DFT results

formula, theory, remark, thermochemical threshold at 0 K [eV]
gas-phase ion-pair dissociation e⁻ + Nb(O)H2 → Nb(O)H⁺ + H⁻ + e⁻, B2GP-PLYP-D3(BJ)//ωB97X-D3(BJ), not checked against measurements, 9.85
gas-phase dissociative electron attachment e⁻ + NiMe → Ni⁻ + CH3, B2GP-PLYP-D3(BJ)//ωB97X-D3(BJ), not checked against measurements; the double hybrid and the other functionals disagree; spin-contaminated, 0.64
dissociative electron capture by Ru(N2) in the gas phase to form Ru⁻ and N2, ωB97M-V//ωB97X-D3(BJ), not checked against measurements; an atom's spin-orbit lowering may be too small, -0.37
gas-phase dissociative ionization e⁻ + CuCp(CO) → CuCp⁺ + CO + 2 e⁻, PBE0-D3(BJ)//ωB97X-D3(BJ), not checked against measurements, 9.52
gas-phase dissociative electron attachment e⁻ + Si(vinyl)3 → Si(vinyl)2⁻ + C2H3, ωB97M-V//ωB97X-D3(BJ), not checked against measurements, 1.97
gas-phase ion-pair formation e⁻ + SbMe3 → SbMe2⁺ + CH3⁻ + e⁻, ωB97M-V//ωB97X-D3(BJ), not checked against measurements, 9.93
Mn(OH) + O⁻ channel of DEA to gaseous MnO(OH), CCSD(T)//ωB97X-D3(BJ), not checked against measurements, 2.70
the gas-phase dissociative electron attachment e⁻ + SiH2F2 → SiHF2⁻ + H, ωB97M-V//ωB97X-D3(BJ), not checked against measurements, 2.27
gas-phase ion-pair dissociation e⁻ + SbFCl → SbCl⁺ + F⁻ + e⁻, B2GP-PLYP-D3(BJ)//ωB97X-D3(BJ), not checked against measurements, 9.31
gas-phase dissociative ionization e⁻ + InH2(SiMe3) → InH(SiMe3) + H⁺ + 2 e⁻, ωB97M-V//ωB97X-D3(BJ), not checked against measurements, 16.45
the gas-phase dissociative electron attachment e⁻ + CHFI → CHI⁻ + F, B2GP-PLYP-D3(BJ)//ωB97X-D3(BJ), not checked against measurements, 3.13
gas-phase dissociative electron attachment e⁻ + LaMe2 → LaMe⁻ + CH3, r2SCAN-D4//ωB97X-D3(BJ), not checked against measurements, 1.78